DFT results

[r2SCAN meta-GGA] xenotime-type europium(III) arsenate: magnetic moment = 1.00 μB per atom